Computed values

monoclinic SiO2 (C2, #5), +2% equibiaxial strain in (001), other strain components zero by Tersoff (force field) -> strain energy 6.808 meV per atom, average in-plane normal stress (+ tensile, − compressive) 2.870 GPa
Mo2SeS3, two-dimensional (2D) nanosheet, biaxial strain ε_∥ = -0.8% by LDA (remark: without LO-TO splitting) -> highest optical phonon frequency at Γ 465 cm-1
Co2PBr (P-6m2) by rev-vdW-DF2 -> mass per unit volume 5.208 g/cc, ⟨d_NN⟩ 2.211 angstrom, a-axis lattice constant 3.717 angstrom, length of lattice vector c 18.29 angstrom, Co-site bond distance averaged over the first neighbor shell 2.241 angstrom
trigonal InAlP2 (P3m1, #156) by PET-OMAD-S (machine-learned potential) -> G_H 34.40 GPa, Hill Young's modulus E_H 89.19 GPa, C11 120.3 GPa, C12 53.72 GPa, C13 40.79 GPa, C33 146.2 GPa
orthorhombic NiAg2 (Immm, #71) by EAM (force field) -> bulk modulus B_0 119 GPa
cubic VNiSi (F-43m, #216) by PET-OMat-S (machine-learned potential) -> volume 13.6 Å3/atom
monoclinic Rb2AgPO4 (P2_1/m, #11), 6 GPa by PBE0@PBE -> calculated direct gap E_g,dir 5.157 eV
Al2SeS (P-6m2), -1.6% biaxial strain in the (0001) plane by r2SCAN+D4 -> volume 22.9 Å3/atom